Computed values

With DFT (LDA), we obtain for β-tungsten a DOS within ~0.4 eV of E<sub>F</sub> of 0.444 states/eV per atom.
With v2-sregTM, we obtain for the Ca<sub>2</sub>Cu<sub>3</sub> (11-20) surface (P-3m1, No. 164) (d<sub>slab</sub> = 8.2 Å) a DOS within ~0.2 eV of E<sub>F</sub> of 0.582 states/eV per atom.
With DFT-HSE06, we obtain for a Ti dopant on an In site (Ti<sub>In</sub>) in epsilon-indium(III) sulfide (site fraction 1/16) (remark: doubtful: it includes the strain energy of another functional's geometry) a substitution energy E<sub>sub</sub> of -1.98 eV.
With DFT-HSE06, we obtain for a (110)-oriented surface of Li<sub>2</sub>O (lithia) (Fm-3m, No. 225) (d<sub>slab</sub> = 11.3 Å) a calculated min. direct gap of 4.767 eV.
Calculations on Y2Si3 (C2/m) with mBEEF yield a DOS within ~0.4 eV of E<sub>F</sub> of 0.272 states/eV per atom.
With r2SCAN+rVV10, we obtain for a W dopant on a Sn site (W<sub>Sn</sub>) in L12 Ni<sub>3</sub>Sn (Pm-3m, No. 221) (site fraction 1/8) (remark: doubtful) a substitution energy E<sub>sub</sub> of 0.23 eV.
With MS0, we obtain for In<sub>5</sub>AlN<sub>2</sub>As<sub>4</sub> (P3m1, No. 156) a DOS within ~0.4 eV of E<sub>F</sub> of 0.081 states/eV per atom.
Calculations on a neutral vacancy on the As sublattice (V<sub>As</sub>) (site 2 of 4) in Ga<sub>4</sub>AlAs<sub>4</sub>Sb (R3m, No. 160) (30-atom cell, μ<sub>i</sub> = μ<sub>i</sub>(pure element)) with DFT-PBEsol yield a defect formation energy of 3.76 eV.